Task: estimate the MACE-MPA-0 (machine-learned potential) result for NiCuCo4Ru6 [P3m1, no. 156] (1 + 1 superlattice).
Answer: G_Hill 115.7 GPa, Hill-averaged Young's modulus 296.9 GPa, elastic stiffness c11 425.1 GPa, elastic stiffness c12 161.2 GPa, elastic stiffness c13 122.6 GPa and elastic stiffness c33 394.4 GPa